aqueous cleavage of the Si-O bond of Si(CH3)3-OH (a cluster model of a low-k organosilicate) by OH⁻, associative pathway, 3 additional explicit waters, etchant concentration 1 mol/L; PBE0-D3(BJ)/SMD//B3LYP-D4 (remark: this method missed its lab check; the change with temperature is unreliable); log10 of the per-bond transition state theory rate in s⁻¹ at 80 °C in 1 M etchant -0.9